Calculated properties

At the CCSD(T)-corrected RPA+rSE//r²SCAN+rVV10 level, HfCl₄ on NH₂/H-terminated Si(100)-(2×1), one of each per dimer, with the NH₂ groups all on one side of the dimer row (adsorbed as the whole molecule, 0.85 per square nanometre) (remark: not checked against measurements) shows an adsorption energy (negative if bound) of -1.96 eV.
According to r²SCAN+rVV10, the reaction C3H9Si* + H2O → C3H10Si + OH* at a full inhibitor layer of chlorotrimethylsilane (bound by SiMe3Cl → SiC3H9* + Cl*; 2.0 per nm²) on clean (110) facet of W (1.48 nm² supercell) has a H-Si distance at the transition state (a bond that the reaction forms) of 2.91 Å, a O-H distance at the transition state (a bond that the reaction breaks) of 1.28 Å, a Si-W distance at the transition state (a bond that the reaction breaks, shortest of 3) of 2.59 Å, a Si-W distance at the transition state (a bond that the reaction breaks, longest of 3) of 2.86 Å, a C-W distance at the transition state (a bond that the reaction breaks, shorter of two) of 2.62 Å and a C-W distance at the transition state (a bond that the reaction breaks, longer of two) of 2.70 Å.